K2BiRuO6 (space group #225); MACE-MPA-0 (machine-learned potential); longitudinal wave velocity of the polycrystalline aggregate: 5.040 km/s; polycrystalline transverse sound velocity: 2.759 km/s; Debye temperature from elastic wave velocities: 370.5 K
ordered Cd0.25Hg0.75S (space group #215), at the lattice parameters of MgHg3S4; BLYP; longitudinal wave velocity of the polycrystalline aggregate: 3.329 km/s; polycrystalline transverse sound velocity: 1.523 km/s; Debye temperature from elastic wave velocities: 169.4 K